{"formula": "Mg4AsBrCl4", "sg": "Amm2", "xc": "LDA", "formation energy referenced to the P-62m phases of Mg4AsCl5 and Mg4AsBr5 [meV/atom]": -0.670}